{"formula": "(101) face of α-cristobalite (SiO₂) bearing 4.9 chlorine atoms per square nanometer", "case": "butanethiol adsorbed, 1.63 nm² cell", "xc": "HSE06-D3(BJ)//r²SCAN+rVV10", "remark": "not checked against measurements", "E_ads of the molecule (negative = bound) [eV]": -0.48}